Calculated properties

Q: What does the Boltzmann equation for a metal (on r²SCAN's electron-phonon coupling, with PBEsol's spin-orbit correction) give for Hf4ZrC4 (I4/m)?
A: The conduction-electron mean free path at room temperature calculated with r2SCAN plus any correction for spin-orbit interaction is 10.7 nm, the electron-phonon resistivity ρ_e-ph at room temperature is 24.29 μΩ-cm, the 300 K resistivity of 8-nm-wide square nanowires from r2SCAN, corrected for spin-orbit interaction where applicable is 42.1 μΩ-cm, the τ_Drude (300 K, r2SCAN, SOC-corrected where applicable) is 18.2 fs, the resistivity anisotropy ρ_max/ρ_min (r2SCAN, with any spin-orbit correction) is 1.01 and the ρ_ph(300 K) along the best-conducting direction (r2SCAN, SOC-corrected where applicable) is 24.19 μΩ-cm.

Task: estimate the phonons alone in r²SCAN, at 300 K result for Y3Ni2Ga7 (Cmmm, orthorhombic).
Answer: conduction-electron mean free path at room temperature calculated with r2SCAN plus any correction for spin-orbit interaction 5.3 nm and electron-phonon resistivity ρ_e-ph at room temperature 32.04 μΩ-cm

Q: What does phonons alone in r²SCAN, at 300 K give for ZrTiSi2 (Pmn2_1, orthorhombic)?
A: The conduction-electron mean free path at room temperature calculated with r2SCAN plus any correction for spin-orbit interaction is 15.3 nm and the ρ_ph(300 K) from r2SCAN with any SOC correction is 22.42 μΩ-cm.

Task: estimate the phonons alone in r²SCAN, at 300 K result for DyGa3 (R-3m).
Answer: conduction-electron mean free path at room temperature calculated with r2SCAN plus any correction for spin-orbit interaction 8.5 nm and ρ_ph(300 K) from r2SCAN with any SOC correction 31.67 μΩ-cm

Task: estimate the phonons alone in r²SCAN, at 300 K result for YCoSi2 (Cmcm, orthorhombic).
Answer: conduction-electron mean free path at room temperature calculated with r2SCAN plus any correction for spin-orbit interaction 5.4 nm and electron-phonon resistivity ρ_e-ph at room temperature 24.40 μΩ-cm

Q: What does phonons alone in r²SCAN, at 300 K give for gamma-MoC (P-6m2)?
A: The conduction-electron mean free path at room temperature calculated with r2SCAN plus any correction for spin-orbit interaction is 22.5 nm and the ρ_ph(300 K) from r2SCAN with any SOC correction is 8.44 μΩ-cm.

Q: What does the Boltzmann equation for a metal (on r²SCAN's electron-phonon coupling, with PBEsol's spin-orbit correction) give for HfTe (P4/nmm, tetragonal)?
A: The conduction-electron mean free path at room temperature calculated with r2SCAN plus any correction for spin-orbit interaction is 4.4 nm, the ρ_ph(300 K) from r2SCAN with any SOC correction is 117.06 μΩ-cm, the 300 K resistivity of 8-nm-wide square nanowires from r2SCAN, corrected for spin-orbit interaction where applicable is 132.8 μΩ-cm, the τ_Drude (300 K, r2SCAN, SOC-corrected where applicable) is 10.4 fs, the resistivity anisotropy ρ_max/ρ_min is 1.55 and the ρ_el-ph (T = 300 K, lowest-resistivity direction) is 103.23 μΩ-cm.

Q: What does the Boltzmann equation for a metal (on r²SCAN's electron-phonon coupling, with PBEsol's spin-orbit correction) give for 1T-platinum ditelluride?
A: The conduction-electron mean free path at room temperature calculated with r2SCAN plus any correction for spin-orbit interaction is 7.2 nm, the ρ_ph(300 K) from r2SCAN with any SOC correction is 38.03 μΩ-cm, the 300 K resistivity of 8-nm-wide square nanowires from r2SCAN, corrected for spin-orbit interaction where applicable is 64.5 μΩ-cm, the Drude scattering time τ at room temperature is 11.2 fs, the resistivity anisotropy ρ_max/ρ_min (r2SCAN, with any spin-orbit correction) is 1.01 and the ρ_ph(300 K) along the best-conducting direction (r2SCAN, SOC-corrected where applicable) is 37.67 μΩ-cm.

Task: estimate the phonons alone in r²SCAN, at 300 K result for SrLa4Ni6In11 (Cmmm, orthorhombic).
Answer: conduction-electron mean free path at room temperature calculated with r2SCAN plus any correction for spin-orbit interaction 7.6 nm and ρ_ph(300 K) from r2SCAN with any SOC correction 50.02 μΩ-cm

Task: estimate the phonons alone in r²SCAN, at 300 K result for La2YO3 (P-3m1, trigonal).
Answer: conduction-electron mean free path at room temperature calculated with r2SCAN plus any correction for spin-orbit interaction 2.8 nm and electron-phonon resistivity ρ_e-ph at room temperature 49.66 μΩ-cm

Q: What does the Boltzmann equation for a metal (on r²SCAN's electron-phonon coupling, with PBEsol's spin-orbit correction) give for ScHf2N3 (P-3m1)?
A: The conduction-electron mean free path at room temperature calculated with r2SCAN plus any correction for spin-orbit interaction is 6.7 nm, the ρ_ph(300 K) from r2SCAN with any SOC correction is 15.08 μΩ-cm, the 300 K resistivity of 8-nm-wide square nanowires from r2SCAN, corrected for spin-orbit interaction where applicable is 24.9 μΩ-cm, the τ_Drude (300 K, r2SCAN, SOC-corrected where applicable) is 6.5 fs, the resistivity anisotropy ρ_max/ρ_min is 1.14 and the ρ_el-ph (T = 300 K, lowest-resistivity direction) is 14.47 μΩ-cm.

Task: estimate the phonons alone in r²SCAN, at 300 K result for MgIn5S8 (F-43m, cubic).
Answer: conduction-electron mean free path at room temperature calculated with r2SCAN plus any correction for spin-orbit interaction 4.2 nm and electron-phonon resistivity ρ_e-ph at room temperature 97.12 μΩ-cm

Q: What does phonons alone in r²SCAN, at 300 K give for Y4GeS3 (R-3m, rhombohedral)?
A: The conduction-electron mean free path at room temperature calculated with r2SCAN plus any correction for spin-orbit interaction is 7.8 nm and the ρ_ph(300 K) from r2SCAN with any SOC correction is 41.23 μΩ-cm.

Q: What does phonons alone in r²SCAN, at 300 K give for Sm4Ni3Rh (Pmm2, orthorhombic)?
A: The conduction-electron mean free path at room temperature calculated with r2SCAN plus any correction for spin-orbit interaction is 4.2 nm and the ρ_ph(300 K) from r2SCAN with any SOC correction is 35.05 μΩ-cm.

Q: What does the Boltzmann equation for a metal (on r²SCAN's electron-phonon coupling, with PBEsol's spin-orbit correction) give for IrGe (Pnma, orthorhombic)?
A: The conduction-electron mean free path at room temperature calculated with r2SCAN plus any correction for spin-orbit interaction is 3.1 nm, the ρ_ph(300 K) from r2SCAN with any SOC correction is 41.04 μΩ-cm, the 300 K resistivity of 8-nm-wide square nanowires from r2SCAN, corrected for spin-orbit interaction where applicable is 31.2 μΩ-cm, the τ_Drude (300 K, r2SCAN, SOC-corrected where applicable) is 5.4 fs, the resistivity anisotropy ρ_max/ρ_min is 3.37 and the ρ_el-ph (T = 300 K, lowest-resistivity direction) is 24.88 μΩ-cm.

Q: What does the Boltzmann equation for a metal (on r²SCAN's electron-phonon coupling, with PBEsol's spin-orbit correction) give for ThPd5Ag2 (I4/mmm)?
A: The conduction-electron mean free path at room temperature calculated with r2SCAN plus any correction for spin-orbit interaction is 34.1 nm, the ρ_ph(300 K) from r2SCAN with any SOC correction is 16.00 μΩ-cm, the 300 K resistivity of 8-nm-wide square nanowires from r2SCAN, corrected for spin-orbit interaction where applicable is 28.3 μΩ-cm, the Drude scattering time τ at room temperature is 38.6 fs, the resistivity anisotropy ρ_max/ρ_min (r2SCAN, with any spin-orbit correction) is 2.39 and the ρ_ph(300 K) along the best-conducting direction (r2SCAN, SOC-corrected where applicable) is 9.79 μΩ-cm.

Q: What does phonons alone in r²SCAN, at 300 K give for BaPdGe (P213)?
A: The conduction-electron mean free path at room temperature calculated with r2SCAN plus any correction for spin-orbit interaction is 10.5 nm and the ρ_ph(300 K) from r2SCAN with any SOC correction is 48.67 μΩ-cm.

Task: estimate the the Boltzmann equation for a metal (on r²SCAN's electron-phonon coupling, with PBEsol's spin-orbit correction) result for Sn4SbTe7 (P-3m1, trigonal).
Answer: conduction-electron mean free path at room temperature calculated with r2SCAN plus any correction for spin-orbit interaction 2.4 nm, electron-phonon resistivity ρ_e-ph at room temperature 166.37 μΩ-cm, 300 K resistivity of 8-nm-wide square nanowires from r2SCAN, corrected for spin-orbit interaction where applicable 142.0 μΩ-cm, τ_Drude (300 K, r2SCAN, SOC-corrected where applicable) 5.9 fs, resistivity anisotropy ρ_max/ρ_min (r2SCAN, with any spin-orbit correction) 2.83 and ρ_ph(300 K) along the best-conducting direction (r2SCAN, SOC-corrected where applicable) 130.53 μΩ-cm

Task: estimate the phonons alone in r²SCAN, at 300 K result for LaCuSi (P63/mmc).
Answer: conduction-electron mean free path at room temperature calculated with r2SCAN plus any correction for spin-orbit interaction 9.2 nm and electron-phonon resistivity ρ_e-ph at room temperature 49.10 μΩ-cm

Task: estimate the phonons alone in r²SCAN, at 300 K result for ZrCuCd2 (I4/mmm, tetragonal).
Answer: conduction-electron mean free path at room temperature calculated with r2SCAN plus any correction for spin-orbit interaction 7.6 nm and electron-phonon resistivity ρ_e-ph at room temperature 23.71 μΩ-cm

Task: estimate the the Boltzmann equation for a metal (on r²SCAN's electron-phonon coupling, with PBEsol's spin-orbit correction) result for LuPdGa2 (Cmcm).
Answer: conduction-electron mean free path at room temperature calculated with r2SCAN plus any correction for spin-orbit interaction 8.1 nm, ρ_ph(300 K) from r2SCAN with any SOC correction 20.46 μΩ-cm, 300 K resistivity of 8-nm-wide square nanowires from r2SCAN, corrected for spin-orbit interaction where applicable 34.2 μΩ-cm, Drude scattering time τ at room temperature 11.0 fs, resistivity anisotropy ρ_max/ρ_min (r2SCAN, with any spin-orbit correction) 1.16 and ρ_ph(300 K) along the best-conducting direction (r2SCAN, SOC-corrected where applicable) 19.05 μΩ-cm

Q: What does phonons alone in r²SCAN, at 300 K give for C40 NbSi2 (P6222)?
A: The conduction-electron mean free path at room temperature calculated with r2SCAN plus any correction for spin-orbit interaction is 8.1 nm and the ρ_ph(300 K) from r2SCAN with any SOC correction is 30.87 μΩ-cm.

Task: estimate the the Boltzmann equation for a metal (on r²SCAN's electron-phonon coupling, with PBEsol's spin-orbit correction) result for Hf4ZnC2N (R-3m, rhombohedral).
Answer: conduction-electron mean free path at room temperature calculated with r2SCAN plus any correction for spin-orbit interaction 9.2 nm, electron-phonon resistivity ρ_e-ph at room temperature 30.99 μΩ-cm, 300 K resistivity of 8-nm-wide square nanowires from r2SCAN, corrected for spin-orbit interaction where applicable 54.1 μΩ-cm, τ_Drude (300 K, r2SCAN, SOC-corrected where applicable) 16.7 fs, resistivity anisotropy ρ_max/ρ_min (r2SCAN, with any spin-orbit correction) 1.62 and ρ_ph(300 K) along the best-conducting direction (r2SCAN, SOC-corrected where applicable) 27.06 μΩ-cm

Q: What does phonons alone in r²SCAN, at 300 K give for Ba5LaO6 (C2/m)?
A: The conduction-electron mean free path at room temperature calculated with r2SCAN plus any correction for spin-orbit interaction is 8.2 nm and the ρ_ph(300 K) from r2SCAN with any SOC correction is 47.79 μΩ-cm.